1. HfZrCN (R3m, no. 160), (11-20) face, 6.5 Å film: SevenNet-l3i5 (machine-learned potential) E_surf 2.6 J m-2